Simulation summary

With rev-vdW-DF2, we obtain for SiH2F* scission to SiH2* + F* on Si-terminated ZrSi2 (021) (axis convention c < a < b) a d(F–Si) at the transition state for the bond being cleaved of 2.54 Å, a modulus of the imaginary harmonic frequency of the transition structure on a rigid slab of 151 1/cm, a net Bader charge on the adsorbate in the activated complex of -0.84 e and a ZPE correction to the forward barrier of -0.05 eV.